{"compound": "cubic Ni4AuIn", "space_group": "No. 216", "system": "neutral vacant Ni site, 24-atom cell", "method": "r²SCAN+rVV10", "remark": "doubtful", "spin polarization near the Fermi level [%]": -41.32, "net spin magnetisation per cell [Bohr magnetons]": 6.951}
{"compound": "Al2CO", "space_group": "I-42d", "system": "(110) surface, 6.2 Å film", "method": "HSEsol", "remark": "doubtful: it includes the strain energy of another functional's geometry", "specific surface energy [J m⁻²]": 1.9}
{"compound": "monoclinic Pt2SSe2Te", "space_group": "No. 6", "system": "Te-site As (site 2 of 2), 1 in 4", "method": "HSEsol", "average DOS within approximately ±0.4 eV of the Fermi level [states/eV per atom]": 0.133}
{"compound": "tetragonal Mg2ScZn", "space_group": "No. 99", "system": "(1 1 0) surface plane, 8.9 Å film", "method": "r²SCAN", "work function [eV]": 3.7}
{"compound": "hexagonal HfCo6As4", "space_group": "No. 187", "method": "MVS", "average DOS within approximately ±0.4 eV of the Fermi level [states/eV per atom]": 0.718}
{"compound": "rhombohedral Ti5Si", "space_group": "No. 155", "system": "(10-10) surface plane, 5.7 Å film", "method": "r²SCAN", "calculated band gap [eV]": 0.0}
{"compound": "cubic HfZrIr6B", "space_group": "No. 216", "method": "MACE-MPA-0 (machine-learned potential)", "incompressibility [GPa]": 292}
{"compound": "cubic V2Si2O7", "space_group": "No. 227", "system": "O-site N (next to 2 Si), 1 in 28", "method": "r²SCAN+D3(BJ)-ATM", "remark": "doubtful: it includes the strain energy of another functional's geometry", "substitutional energy [eV]": 3.7}
{"compound": "VGaO3", "space_group": "Cmcm", "method": "BEEF-vdW", "remark": "not the ground state", "net spin moment [Bohr magnetons per atom]": 0.4}
{"compound": "orthorhombic Zr2ZnSi", "space_group": "No. 38", "method": "PET-OMat-S (machine-learned potential)", "lowest zone-centre optic mode frequency (negative when imaginary) [cm⁻¹]": 129.2}
{"compound": "orthorhombic Ti3WMo2B4", "space_group": "No. 38", "system": "neutral vacant B site (site 1 of 3), 30-atom cell", "method": "HSE", "average DOS within approximately ±0.4 eV of the Fermi level [states/eV per atom]": 0.314}
{"compound": "monoclinic SrCa5Se6", "space_group": "No. 12", "system": "(0 1 0) surface plane, 18.9 Å film", "method": "HISS", "calculated Eg (direct) [eV]": 3.028}
{"compound": "orthorhombic V6MoWMn8", "space_group": "No. 69", "method": "PET-OMat-S (machine-learned potential)", "Hill-averaged shear modulus GH [GPa]": 114.0, "modulus of elasticity (Hill average) [GPa]": 292.9, "maximum zone-centre phonon frequency ω_max of the modelled cell [cm⁻¹]": 304.6, "mixing energy relative to V3WMn4 and V3MoMn4 in the Pmmm structure [meV atom⁻¹]": 0.434, "Hill-averaged Poisson ratio": 0.285, "polycrystalline longitudinal sound velocity [km/s]": 6.615}
{"compound": "tetragonal MgIr4Zn2Ga", "space_group": "No. 123", "system": "neutral Ga antisite on the Zn site (site 2 of 2), 32-atom cell, from the pure elements", "method": "TM", "remark": "doubtful: it includes the strain energy of another functional's geometry", "energy of formation [eV]": -1.1}
{"compound": "VPd2Zn", "space_group": "P4/mmm", "system": "(110) surface, 7.7 Å film", "method": "DFT-LDA", "remark": "doubtful: it includes the strain energy of another functional's geometry", "specific surface energy [J m⁻²]": 2.4}
{"compound": "orthorhombic ordered Hf0.5Zr0.5Ge", "space_group": "No. 26", "system": "(0 1 0) surface plane, 10.7 Å film", "method": "rev-vdW-DF2", "average DOS within approximately ±0.2 eV of the Fermi level [states/eV per atom]": 0.741}
{"compound": "monoclinic ScIn2GaN4", "space_group": "No. 12", "system": "(0 1 0) surface plane, 8.0 Å film", "method": "r²SCAN", "calculated band gap [eV]": 0.0}
{"compound": "ZrRhCuSi2", "space_group": "I-4m2", "system": "(100) surface, 5.6 Å film", "method": "HISS", "average DOS within approximately ±0.2 eV of the Fermi level [states/eV per atom]": 0.615}
{"compound": "scheelite-type YVO4", "space_group": "No. 88", "system": "vanadium-site La, 1 in 4", "experimental value": "undoped YVO4 (I41/amd): band gap = 3.5 eV (host of activated phosphor)", "method": "PBEsol+SOC", "calculated widest band gap in the vicinity of the Fermi level [eV]": 1.827, "calculated HOMO-LUMO gap [eV]": 0.320}
{"compound": "monoclinic Ni5Ge", "space_group": "No. 12", "system": "(1 0 0) surface plane, 7.4 Å film", "method": "r²SCAN+rVV10", "average DOS within approximately ±0.2 eV of the Fermi level [states/eV per atom]": 0.893, "spin polarization near the Fermi level [%]": -54.45, "highest spin moment of any atom [Bohr magnetons]": 0.650}
{"compound": "orthorhombic BeZn2S3", "space_group": "No. 44", "system": "Be-site Al, 1 in 5", "method": "r²SCAN", "a-axis lattice constant [Å]": 3.717, "lattice parameter b [Å]": 11.15, "unit-cell edge length c [Å]": 5.226, "average of the 4 shortest interatomic distances from the doping site [Å]": 2.284, "volumetric strain based on volume per atom [%]": 1.907}
{"compound": "hexagonal TaNiSi", "space_group": "No. 189", "system": "neutral vacant Ta site, 27-atom cell", "method": "r²SCAN", "average DOS within approximately ±0.4 eV of the Fermi level [states/eV per atom]": 0.542}
{"compound": "Ti5Ru3", "system": "(110)-oriented film, about 9 Å thick", "method": "GGA-PBEsol", "calculated band gap [eV]": 0.0}
{"compound": "tetragonal AgIn2Ga9", "space_group": "No. 123", "system": "neutral vacant In site, 24-atom cell, from the pure elements", "method": "MACE-MPA-0 (machine-learned potential)", "energy of formation [eV]": 0.3}